Ni2Al2Se5 (space group P-3m1), sheet, 1 layer
functional: r²SCAN+rVV10
remark: not the ground state; doubtful
mean nearest-neighbour distance: 2.395 angstrom
z_max − z_min of the atomic positions: 12.06 angstrom
lattice constant a: 3.694 angstrom

Au1 Ni1 Sn4 (space group P4/mmm, No. 123), (101) surface plane, 7.4 Å thick layer
functional: BEEF-vdW
work function: 4.32 eV

Pd2 Ta1, film, in (001) orientation,, ~12 Å thick, outermost Pd replaced by Ag
functional: DFT (LDA)
work function: 4.82 eV

β-Sr2GeN2, (110) surface plane, 9.7 Å thick layer
functional: r²SCAN+rVV10
computed band gap: 0.61 eV

Ba2 O8 Sr1 V2 (space group R-3m, No. 166), O_i^{0}, simulation box of 26 atoms
functional: HLE17
net magnetic moment of the simulation cell (spin only): 2.001 μB
largest on-site spin moment: 1.235 μB

Mg2 Pd3 Pt1 (space group Cmmm, No. 65)
functional: PET-OMAD-S (machine-learned potential)
remark: without LO-TO splitting
ω_max(Γ): 294 1/cm

Ga4 Si1 Sr2 Zn3 (space group P-4m2, No. 115), v_Ga^{0} (site 1 of 3), simulation box of 30 atoms
functional: DFT-HSE06
density of states N(E) averaged over approximately EF ± 0.4 eV: 0.276 states/eV per atom

Cd4 S5 Zn1 (space group I-4, No. 82), N_S (next to 4 Cd), 6.67% N-doped
functional: DFT-PBEsol
remark: doubtful
net magnetic moment of the simulation cell (spin only): 0.109 μB
largest on-site spin moment: 0.024 μB

Ge2 Sn1 Te6 (space group C2/c, No. 15), (110) surface plane, 8.7 Å thick layer
functional: vdW-DF
remark: doubtful: it includes the strain energy of another functional's geometry
surface energy: 0.18 J m⁻²

C4 Nb3 Ta1 Ti1 (space group Cm, No. 8)
functional: PET-OMat-S (machine-learned potential)
ΔHf: -0.66 eV per atom

Al1 Mo1 O8 Sr4 (space group Cmmm, No. 65), v_Sr^{0} (site 1 of 2), simulation box of 28 atoms
functional: DFT-PBEsol
density of states N(E) averaged over approximately EF ± 0.4 eV: 0.002 states/eV per atom
net magnetic moment of the simulation cell (spin only): 0.000 μB

C6 Nb1 Ta5 (space group P-3m1, No. 164), Ta_Nb^{0}, supercell size: 48 atoms, reference: pure elements
functional: DFT-r2SCAN
E_form: -0.08 eV

Ag1 La2 Ni3 Si4 (space group P-4m2, No. 115), v_Ni^{0} (4-fold site), simulation box of 30 atoms
functional: DFT-r2SCAN
mean outward displacement of first-shell atoms from the defect site: 0.216 angstrom
max. displacement of host atoms: 0.231 angstrom

Ga8 In1 Zn6 (space group R-3, No. 148)
functional: PBEsol+D3
remark: doubtful: it includes the strain energy of another functional's geometry
ΔHf: 0.02 eV per atom

Ca2 Ge3 Pt1 (space group P6/mmm, No. 191)
functional: r²SCAN+SOC
density of states N(E) averaged over approximately EF ± 0.4 eV: 0.247 states/eV per atom

Nb2C (space group P-3m1), (10-10) surface, 5.4 Å film
functional: DFT (LDA)
remark: doubtful: it includes the strain energy of another functional's geometry
surface energy: 3.39 J m⁻²